Relaxed structures from a DFT study of interstitial O near the interface of amorphous HfO2 on amorphous Al2O3

They can include metastable forms and reference structures, such as a clean host or a free molecule. Learned potentials proposed many of the starting structures, and made any amorphous part.

A periodic cell (Al52Hf40O159, charge -2), relaxed in r2SCAN:
251
Lattice="11 0 0 0 11 0 0 0 23.3476" pbc="T T T"
Al 3.321 7.082 0.002
O 0.813 4.496 0.119
Hf 0.106 6.551 0.181
Hf 1.262 9.467 0.357
O 2.495 0.148 0.518
Hf 4.751 2.423 0.485
O 9.783 3.101 0.51
O 3.785 5.378 0.491
O 7.257 7.285 0.682
Hf 4.68 9.915 0.709
Hf 8.275 1.88 0.846
O 10.199 8.288 1.135
Hf 8.187 8.981 1.099
O 1.803 7.519 1.166
O 4.501 7.741 1.249
O 8.698 0.022 1.533
O 7.609 4.97 1.546
O 1.082 1.913 1.681
O 6.408 9.872 1.712
Hf 5.439 5.86 1.829
O 5.183 3.835 2
O 10.341 5.719 2.027
O 4.449 1.322 2.053
Hf 0.177 3.767 2.119
O 1.096 9.72 2.415
O 3.645 9.928 2.461
Hf 2.481 0.673 2.731
O 7.137 1.782 2.665
O 1.752 4.372 3.021
Hf 3.014 8.05 2.983
Hf 10.817 8.143 3.124
O 8.486 9.005 3.161
Hf 8.492 5.241 3.297
O 4.008 6.317 3.319
Hf 7.44 10.887 3.349
O 9.615 3.465 3.472
O 6.681 6.453 3.461
Hf 5.322 2.643 3.687
O 1.376 7.072 3.716
O 3.53 1.806 4.18
O 9.471 6.92 4.188
O 7.171 3.989 4.337
O 1.316 0.816 4.406
O 8.998 0.531 4.498
O 4.533 4.239 4.631
Hf 2.616 5.235 4.577
Hf 7.493 7.928 4.715
O 6.41 9.761 4.719
O 3.261 8.697 4.837
O 10.844 9.084 4.908
Hf 8.434 2.498 5.03
O 6.476 1.595 5.187
Hf 10.826 0.048 5.432
O 1.952 3.546 5.569
Hf 5.71 5.567 5.66
O 7.737 6.089 5.808
O 5.764 7.604 5.812
Hf 4.661 9.303 6.008
O 4.215 0.279 6.102
Hf 2.653 1.635 6.1
O 10.318 2.065 6.147
O 10.035 5.06 6.107
O 1.294 6.052 6.051
Hf 10.495 7.171 6.106
O 8.631 8.599 6.198
O 3.795 5.975 6.393
O 1.435 0.005 6.814
O 8.117 3.15 6.895
Hf 0.643 4.128 6.986
O 4.365 2.813 7.055
Hf 5.679 1.244 7.224
O 0.903 8.209 7.308
O 9.927 10.602 7.359
O 7.762 0.812 7.529
O 6.247 4.966 7.518
Hf 8.41 5.081 7.48
Hf 7.947 9.829 7.557
Hf 2.53 6.964 7.654
O 5.91 10.109 7.686
O 1.582 2.418 7.826
O 3.697 8.7 7.798
O 9.583 6.895 7.865
Hf 9.473 1.787 8.061
O 10.076 3.806 8.405
O 1.513 5.318 8.382
Hf 0.641 9.939 8.362
O 3.847 0.759 8.643
Hf 4.928 3.972 8.719
O 6.018 2.286 9.014
O 4.164 5.862 9.315
O 10.97 0.787 9.358
O 8.401 9.245 9.353
Hf 4.266 9.911 9.411
O 8.341 5.46 9.524
Hf 2.219 1.644 9.599
O 3.165 3.504 9.67
O 2.117 10.333 9.737
O 2.264 7.299 9.885
Hf 9.425 7.318 9.86
O 10.998 8.65 9.896
O 8.87 2.179 9.964
O 5.792 8.427 9.993
Hf 2.195 5.222 10.273
Hf 9.553 4.052 10.515
O 5.794 10.901 10.457
O 0.76 3.828 10.556
O 5.602 3.932 10.849
Hf 4.532 7.124 10.866
Hf 5.644 1.84 11.031
O 10.48 6.034 11.005
Hf 7.238 9.592 11.042
O 3.721 1.51 11.234
O 3.632 8.946 11.22
Hf 10.135 0.863 11.297
Hf 1.5 8.911 11.359
O 1.267 1.472 11.537
O 8.36 7.834 11.469
O 8.159 0.324 11.733
O 3.205 5.905 11.994
O 6.125 6.476 12.026
O 10.922 10.117 12.041
O 10.137 2.712 12.101
O 8.217 4.407 12.05
Al 6.486 4.724 12.114
Al 0.837 3.18 12.209
Al 2.732 1.233 12.702
O 1.104 7.413 12.743
Al 10.72 6.266 12.761
O 6.377 2.06 12.869
Al 7.489 7.293 12.968
O 6.875 9.062 12.957
O 0.592 4.763 13.107
O 2.09 10.461 13.065
Al 8.026 1.32 13.366
O 2.164 2.884 13.368
O 9.059 6.308 13.567
Al 2.713 6.575 13.601
O 4.162 0.674 13.694
O 9.789 0.719 13.653
Al 0.296 10.624 13.846
O 6.596 4.671 13.898
O 3.466 8.163 13.92
Al 8.367 4.524 14.006
Al 3.486 9.986 14.143
O 8.596 2.788 14.311
O 7.054 0.383 14.532
O 4.349 5.894 14.495
Al 5.514 1.424 14.606
Al 6.834 9.639 14.631
Al 1.439 4.075 14.674
O 6.774 7.359 14.748
O 0.779 1.134 14.956
Al 10.153 2.056 14.953
O 1.897 5.833 15.046
Al 4.851 7.558 14.984
O 0.041 9.352 14.96
O 5.12 9.445 15.091
Al 5.387 4.661 15.18
O 10.755 3.788 15.351
O 5.172 2.961 15.501
O 8.213 9.204 15.682
O 2.875 10.625 15.687
O 8.404 5.183 15.862
Al 8.203 7.313 15.942
Al 2.204 1.278 16
O 2.297 3.172 15.961
O 5.197 0.736 16.295
O 9.964 7.065 16.251
O 9.454 1.207 16.368
Al 0.032 8.494 16.428
Al 10.206 5.17 16.469
Al 8.968 10.478 16.628
O 4.327 7.486 16.674
Al 4.339 10.224 16.722
Al 2.197 6.294 16.773
O 5.874 5.12 16.886
O 1.582 7.939 17.16
O 0.729 5.443 17.338
Al 5.353 2.116 17.383
Al 7.546 4.675 17.373
O 7.098 2.881 17.489
O 7.389 7.296 17.529
O 10.307 9.781 17.544
O 2.789 1.56 17.64
Al 8.426 1.768 17.667
Al 2.623 3.419 17.696
O 5.615 9.502 17.747
O 7.821 0.119 17.846
O 3.186 5.28 17.834
Al 5.659 7.777 17.797
O 9.651 4.345 17.995
O 3.135 10.049 18.132
O 4.382 3.336 18.41
Al 4.898 5.13 18.398
Al 2.19 8.715 18.643
O 5.174 0.914 18.826
Al 6.517 10.516 18.896
O 1.332 3.472 18.958
Al 0.277 4.907 19.011
Al 3.287 0.536 19.107
O 7.685 5.22 19.089
O 9.128 2.116 19.202
O 5.368 6.713 19.17
Al 10.791 10.438 19.166
Al 7.901 7.117 19.325
O 0.989 0.65 19.362
Al 8.861 3.922 19.63
O 9.579 7.28 19.594
O 0.743 9.037 19.603
O 7.191 8.965 19.626
O 1.055 6.277 19.911
O 3.065 7.934 19.944
Al 1.227 2.163 20.159
O 5.423 4.54 20.243
O 2.976 1.9 20.287
Al 4.053 3.301 20.305
Al 0.009 7.652 20.41
O 9.574 10.808 20.377
O 10.343 4.291 20.54
O 6.872 0.365 20.551
Al 8.386 1.32 20.641
O 4 10.511 20.597
Al 2.652 6.322 20.721
O 7.944 3.135 20.967
O 2.974 4.537 21.04
Al 5.744 6.149 20.993
O 7.276 7.039 21.108
Al 5.241 0.643 21.215
Al 4.036 8.818 21.215
Al 7.16 8.804 21.37
O 5.108 2.452 21.471
Al 6.468 3.583 21.698
O 4.289 6.918 21.69
O 0.598 2.388 21.844
O 0.151 8.133 22.146
O 5.607 9.147 22.121
Al 9.673 10.62 22.112
Al 10.464 3.841 22.311
O 8.734 1.082 22.382
O 1.945 6.318 22.382
O 6.386 5.165 22.483
O 8.464 9.365 22.45
O 9.502 5.548 22.707
Al 2.542 4.535 22.835
O 3.072 8.895 22.775
O 0.188 10.952 22.906
O 5.146 0.546 22.997
O 2.871 2.793 23.205
Al 1.424 1.522 23.272
O 6.721 2.739 23.325
Al 7.845 5.787 23.299

A periodic cell (Al52Hf40O159), relaxed in r2SCAN:
251
Lattice="11 0 0 0 11 0 0 0 23.3476" pbc="T T T"
Al 3.316 7.166 0.033
O 2.773 2.849 0.078
O 0.742 4.537 0.147
Hf 0.045 6.569 0.226
Hf 1.2 9.514 0.371
O 9.677 3.083 0.5
O 3.773 5.456 0.534
O 2.41 0.184 0.568
Hf 4.684 2.347 0.593
O 7.125 7.262 0.625
Hf 8.185 1.837 0.812
Hf 4.513 10.037 0.959
O 10.073 8.252 1.143
Hf 8.075 8.948 1.089
O 1.744 7.611 1.179
O 4.434 7.831 1.336
O 8.611 10.983 1.489
O 7.482 4.976 1.58
O 0.933 1.912 1.736
O 6.324 9.852 1.759
Hf 5.373 5.856 1.856
O 5.085 3.781 2.035
O 10.189 5.672 2.02
O 4.432 1.086 2.068
Hf 0.077 3.786 2.149
O 0.872 9.857 2.378
O 7.068 1.775 2.633
O 3.418 9.919 2.635
Hf 2.334 0.711 2.785
O 1.648 4.413 3.05
Hf 2.905 7.99 3.069
Hf 10.674 8.293 3.145
O 8.435 9.021 3.162
Hf 8.43 5.265 3.327
O 3.924 6.279 3.339
Hf 7.388 10.895 3.361
O 9.545 3.49 3.528
O 6.607 6.469 3.492
Hf 5.296 2.639 3.742
O 1.198 7.152 3.71
O 3.462 1.849 4.147
O 9.413 6.955 4.195
O 7.092 3.977 4.36
O 8.955 0.551 4.497
O 1.256 0.844 4.471
Hf 2.589 5.172 4.615
O 4.497 4.232 4.656
Hf 7.454 7.94 4.738
O 6.338 9.754 4.701
O 3.198 8.541 4.953
O 10.771 9.137 4.968
Hf 8.4 2.512 5.057
O 6.452 1.567 5.184
Hf 10.754 0.084 5.492
O 1.888 3.525 5.578
Hf 5.701 5.569 5.66
O 7.73 6.068 5.777
O 5.744 7.599 5.864
Hf 4.622 9.292 6.018
O 4.165 0.272 6.076
Hf 2.61 1.634 6.111
O 10.036 5.084 6.131
O 1.308 6.058 6.059
Hf 10.508 7.184 6.097
O 10.274 2.077 6.181
O 8.572 8.625 6.219
O 3.796 5.886 6.475
O 1.405 0.019 6.844
O 8.093 3.174 6.915
O 4.323 2.815 7.008
Hf 0.622 4.14 7.022
Hf 5.638 1.239 7.202
O 0.897 8.213 7.324
O 9.893 10.621 7.415
O 7.718 0.821 7.529
O 6.258 5.01 7.531
Hf 8.405 5.111 7.493
Hf 7.911 9.835 7.593
Hf 2.536 6.963 7.668
O 5.869 10.116 7.679
O 1.582 2.435 7.84
O 3.682 8.706 7.838
O 9.572 6.931 7.864
Hf 9.417 1.798 8.086
O 10.056 3.809 8.422
O 1.478 5.345 8.414
Hf 0.636 9.939 8.375
Hf 4.857 4.033 8.628
O 3.85 0.788 8.656
O 5.988 2.362 8.928
O 4.1 5.905 9.296
O 10.981 0.82 9.373
O 8.388 9.245 9.38
Hf 4.269 9.931 9.419
O 8.364 5.481 9.545
Hf 2.2 1.661 9.613
O 3.162 3.522 9.692
O 2.114 10.345 9.755
O 2.217 7.321 9.934
Hf 9.423 7.332 9.871
O 10.982 8.683 9.928
O 8.844 2.183 9.996
O 5.785 8.454 10.005
Hf 2.161 5.241 10.302
O 5.848 10.949 10.409
Hf 9.572 4.051 10.518
O 0.765 3.785 10.552
O 5.603 3.991 10.786
Hf 5.599 1.897 10.878
Hf 4.529 7.137 10.861
O 10.528 6.049 11.006
Hf 7.234 9.605 11.066
O 3.714 1.498 11.237
O 3.638 8.96 11.234
Hf 10.177 0.841 11.292
Hf 1.519 8.894 11.357
O 8.367 7.867 11.497
O 1.275 1.447 11.584
O 8.232 0.273 11.767
O 8.242 4.433 12.043
Al 6.509 4.754 12.047
O 3.203 5.952 12.007
O 6.132 6.496 12.017
O 10.153 2.692 12.119
O 10.967 10.114 12.1
Al 0.86 3.172 12.219
Al 2.737 1.212 12.718
O 6.465 2.082 12.699
Al 10.74 6.274 12.768
O 1.11 7.45 12.831
Al 7.474 7.325 12.972
O 6.818 9.091 12.996
O 0.632 4.771 13.091
O 2.124 10.449 13.189
Al 8.113 1.329 13.327
O 2.242 2.916 13.342
O 4.241 0.645 13.642
O 9.063 6.334 13.56
Al 2.738 6.61 13.624
O 9.808 0.717 13.688
O 6.577 4.598 13.841
Al 0.334 10.664 13.858
Al 8.365 4.536 13.963
O 3.535 8.197 13.988
Al 5.617 1.547 14.194
Al 3.57 10.014 14.242
O 8.625 2.803 14.294
O 7.015 0.475 14.527
O 4.36 5.873 14.476
Al 1.52 4.082 14.659
O 6.749 7.291 14.732
Al 6.835 9.711 14.662
O 0.87 1.195 14.859
Al 10.219 2.109 14.902
Al 4.894 7.536 15.008
Al 5.381 4.621 15.111
O 1.936 5.833 15.062
O 10.83 9.626 15.201
O 10.835 3.797 15.332
O 5.177 9.501 15.283
O 5.211 2.82 15.366
O 8.239 9.163 15.593
O 8.426 5.186 15.783
O 3.051 10.785 15.76
Al 8.22 7.279 15.862
Al 2.191 1.327 16.024
O 2.401 3.189 15.966
O 9.993 7.059 16.193
O 9.665 1.21 16.323
Al 9.344 10.407 16.321
Al 10.244 5.16 16.426
Al 0.059 8.441 16.493
O 4.331 7.362 16.676
Al 2.251 6.245 16.798
O 5.858 4.896 16.858
Al 4.361 10.293 16.968
Al 5.49 2.413 17.132
O 1.626 7.908 17.137
O 5.266 0.747 17.268
O 7.238 2.835 17.337
Al 7.641 4.638 17.316
O 0.723 5.473 17.349
Al 8.505 1.642 17.547
O 7.383 7.157 17.464
O 10.36 9.693 17.62
O 8.026 10.957 17.565
O 2.478 1.54 17.732
Al 2.531 3.386 17.749
Al 5.647 7.635 17.788
O 9.587 4.347 17.923
O 3.19 5.199 17.885
O 5.574 9.353 18.002
O 2.986 10.05 18.177
O 4.381 3.196 18.365
Al 4.908 5.019 18.418
Al 2.137 8.642 18.668
Al 6.959 10.186 18.68
O 1.2 3.532 18.963
Al 0.164 5.031 19.032
O 9.099 2.042 19.129
O 7.62 5.102 19.056
Al 2.732 0.488 19.231
O 5.358 6.613 19.16
Al 10.728 10.376 19.223
Al 8.018 6.934 19.253
O 9.74 6.844 19.479
O 7.707 8.806 19.501
O 0.901 0.619 19.564
Al 8.829 3.83 19.589
O 0.696 8.974 19.652
O 3.067 7.891 19.93
O 1.111 6.256 19.954
O 6.808 0.295 20.094
Al 1.062 2.287 20.216
O 5.344 4.462 20.22
O 2.817 1.966 20.274
Al 3.934 3.295 20.301
Al 10.998 7.554 20.433
O 9.497 10.779 20.392
O 10.286 4.227 20.535
O 3.818 10.57 20.509
Al 8.29 1.273 20.551
Al 2.666 6.311 20.783
O 5.45 1.982 20.898
O 7.905 3.069 20.925
Al 5.73 6.09 20.972
O 7.29 6.952 21.002
O 2.913 4.549 21.106
Al 3.983 8.838 21.145
Al 5.351 0.134 21.235
Al 7.293 8.686 21.212
O 5.692 9.315 21.572
Al 6.405 3.495 21.672
O 4.328 6.964 21.716
O 0.522 2.422 21.921
O 4.632 2.775 21.873
O 0.054 8.092 22.144
Al 9.572 10.612 22.135
O 8.496 0.989 22.322
Al 10.379 3.877 22.34
O 6.401 5.104 22.409
O 1.945 6.373 22.44
O 8.411 9.299 22.436
O 9.445 5.551 22.713
O 3.127 8.976 22.788
Al 2.504 4.574 22.918
O 0.086 10.96 22.913
O 5.086 0.458 22.976
Al 1.341 1.578 23.34
O 6.615 2.668 23.297
Al 7.782 5.739 23.322

A periodic cell (Al52Hf40O159), relaxed in r2SCAN:
251
Lattice="11 0 0 0 11 0 0 0 23.3476" pbc="T T T"
Al 7.798 5.73 0.008
Al 3.296 7.125 0.037
O 0.775 4.485 0.156
Hf 0.062 6.525 0.24
Hf 1.192 9.461 0.353
Hf 4.794 2.395 0.5
O 9.697 3.043 0.525
O 3.788 5.429 0.522
O 2.44 0.118 0.602
O 7.114 7.25 0.645
Hf 8.162 1.833 0.806
Hf 4.536 10.043 0.918
O 10.078 8.237 1.146
Hf 8.068 8.939 1.102
O 1.737 7.54 1.18
O 4.426 7.835 1.307
O 8.587 10.963 1.47
O 7.511 4.997 1.614
O 1.033 1.924 1.677
O 6.302 9.766 1.846
Hf 5.387 5.884 1.862
O 4.375 1.217 2.011
O 5.114 3.805 1.995
O 10.232 5.654 2.031
Hf 0.091 3.747 2.154
O 0.98 9.756 2.398
O 7.044 1.75 2.616
O 3.541 9.956 2.648
Hf 2.385 0.714 2.771
O 1.668 4.383 3.041
Hf 2.911 8.041 3.053
Hf 10.702 8.238 3.143
O 8.454 9.011 3.173
O 3.919 6.316 3.32
Hf 8.441 5.247 3.361
Hf 7.378 10.875 3.363
O 9.553 3.465 3.533
O 6.602 6.462 3.513
Hf 5.288 2.649 3.696
O 1.238 7.116 3.725
O 3.488 1.832 4.164
O 9.428 6.937 4.2
O 1.254 0.856 4.442
O 7.096 3.961 4.354
O 8.96 0.542 4.484
O 4.495 4.252 4.613
Hf 2.578 5.206 4.588
Hf 7.466 7.933 4.744
O 6.381 9.76 4.765
O 3.206 8.565 4.943
O 10.786 9.123 4.95
Hf 8.394 2.492 5.059
O 6.442 1.567 5.167
Hf 10.766 0.076 5.469
O 1.901 3.538 5.571
Hf 5.697 5.566 5.646
O 7.736 6.05 5.766
O 5.753 7.594 5.87
Hf 4.63 9.287 6.027
O 4.164 0.265 6.088
Hf 2.613 1.64 6.098
O 10.035 5.075 6.125
O 1.303 6.057 6.066
Hf 10.505 7.181 6.105
O 10.275 2.066 6.176
O 8.597 8.592 6.23
O 3.795 5.894 6.459
O 1.407 0.018 6.827
O 8.092 3.166 6.914
O 4.328 2.819 7.001
Hf 0.627 4.138 7.011
Hf 5.642 1.24 7.183
O 0.898 8.212 7.323
O 9.895 10.613 7.401
O 7.723 0.816 7.504
O 6.257 5.007 7.523
Hf 8.406 5.099 7.49
Hf 7.911 9.829 7.574
Hf 2.535 6.956 7.663
O 5.869 10.118 7.695
O 1.582 2.431 7.831
O 3.683 8.699 7.838
O 9.581 6.907 7.872
Hf 9.421 1.793 8.078
O 10.056 3.803 8.421
O 1.481 5.337 8.411
Hf 0.636 9.94 8.361
Hf 4.862 4.031 8.622
O 3.852 0.789 8.658
O 5.993 2.358 8.922
O 4.103 5.904 9.292
O 10.981 0.816 9.366
O 8.38 9.24 9.366
Hf 4.272 9.929 9.414
O 8.356 5.472 9.546
Hf 2.203 1.659 9.601
O 3.162 3.521 9.681
O 2.114 10.341 9.747
O 2.209 7.314 9.931
Hf 9.419 7.328 9.868
O 10.975 8.684 9.918
O 8.844 2.176 9.993
O 5.787 8.448 10.009
Hf 2.164 5.234 10.296
O 5.845 10.943 10.418
Hf 9.563 4.047 10.518
O 0.76 3.792 10.557
O 5.6 3.987 10.788
Hf 5.601 1.893 10.868
Hf 4.532 7.131 10.859
O 10.515 6.048 11.01
Hf 7.236 9.601 11.06
O 3.713 1.506 11.224
O 3.633 8.953 11.228
Hf 10.18 0.838 11.285
Hf 1.515 8.886 11.339
O 8.362 7.864 11.495
O 1.275 1.447 11.576
O 8.238 0.266 11.766
O 3.202 5.95 12.004
O 6.127 6.484 12.03
O 10.151 2.687 12.121
O 8.234 4.43 12.056
Al 6.499 4.739 12.062
O 10.973 10.113 12.098
Al 0.859 3.17 12.22
Al 2.739 1.21 12.701
O 6.479 2.084 12.689
Al 10.732 6.275 12.768
O 1.106 7.45 12.824
Al 7.47 7.321 12.969
O 6.813 9.086 12.993
O 0.628 4.773 13.095
O 2.128 10.456 13.202
Al 8.121 1.324 13.324
O 2.247 2.917 13.339
O 4.263 0.637 13.599
O 9.055 6.333 13.566
Al 2.726 6.618 13.611
O 9.807 0.712 13.69
O 6.562 4.565 13.862
Al 0.331 10.66 13.859
Al 8.355 4.532 13.975
O 3.547 8.195 13.98
Al 5.628 1.542 14.17
Al 3.588 10.02 14.229
O 8.626 2.799 14.302
O 7.012 0.469 14.524
O 4.358 5.845 14.477
Al 1.517 4.113 14.654
O 6.741 7.291 14.734
Al 6.827 9.703 14.657
O 0.869 1.211 14.839
Al 10.22 2.11 14.902
Al 4.887 7.509 15.002
Al 5.362 4.583 15.134
O 1.934 5.862 15.057
O 10.834 9.632 15.212
O 10.837 3.803 15.342
O 5.173 9.498 15.298
O 5.223 2.754 15.414
O 8.224 9.171 15.603
O 3.114 10.863 15.738
O 8.425 5.189 15.798
O 2.433 3.237 15.945
Al 8.205 7.292 15.872
Al 2.211 1.389 15.953
O 9.977 7.067 16.2
O 9.675 1.204 16.324
Al 9.314 10.409 16.35
Al 10.257 5.183 16.427
Al 0.051 8.443 16.5
O 4.271 7.325 16.662
Al 2.308 6.272 16.794
O 5.849 4.894 16.868
Al 4.34 10.299 16.973
Al 5.534 2.36 17.181
O 1.616 7.918 17.152
Al 7.625 4.673 17.327
O 0.752 5.498 17.331
O 7.264 2.854 17.359
O 5.355 0.677 17.454
O 7.342 7.181 17.461
Al 8.541 1.664 17.556
O 10.324 9.672 17.631
O 8.002 10.998 17.596
O 2.482 1.569 17.657
Al 2.561 3.402 17.75
Al 5.591 7.613 17.788
O 9.622 4.394 17.95
O 3.206 5.173 17.896
O 5.466 9.317 18.018
O 2.928 10.068 18.143
O 4.434 3.154 18.393
Al 4.914 4.968 18.452
Al 6.761 10.351 18.645
Al 2.113 8.647 18.688
O 1.199 3.535 18.925
Al 0.188 5.012 18.996
Al 2.57 0.532 19.11
O 9.144 2.064 19.129
O 7.633 5.151 19.062
O 5.328 6.579 19.154
Al 7.981 7.042 19.246
Al 10.666 10.367 19.228
O 0.791 0.683 19.469
O 9.688 6.971 19.51
O 7.575 8.95 19.464
Al 8.838 3.862 19.585
O 0.688 9.004 19.683
O 3.062 7.843 19.904
O 1.08 6.239 19.959
O 6.689 0.477 20.134
O 2.786 1.968 20.178
Al 1.017 2.322 20.196
O 5.361 4.444 20.261
Al 4.01 3.179 20.404
O 3.419 10.433 20.426
O 9.449 10.781 20.405
Al 8.29 1.299 20.526
O 10.308 4.192 20.547
Al 10.993 7.566 20.455
Al 2.664 6.26 20.758
O 7.857 3.066 20.852
Al 5.737 6.119 20.955
O 7.239 7.061 20.963
O 2.98 4.492 21.112
Al 3.946 8.788 21.175
Al 7.218 8.796 21.175
Al 5.467 0.403 21.497
O 5.123 2.317 21.521
O 5.606 9.449 21.537
O 3.705 0.15 21.682
Al 6.433 3.562 21.656
O 4.331 6.969 21.71
O 0.548 2.391 21.92
O 0.075 8.064 22.17
Al 9.544 10.633 22.155
O 8.497 1.039 22.302
Al 10.403 3.835 22.364
O 6.425 5.175 22.382
O 1.95 6.311 22.416
O 8.35 9.336 22.437
O 9.452 5.51 22.727
O 3.065 8.893 22.788
Al 2.53 4.538 22.905
O 0.094 10.923 22.9
O 2.892 2.787 23.247
O 5.613 0.512 23.271
Al 1.444 1.536 23.29
O 6.719 2.892 23.329
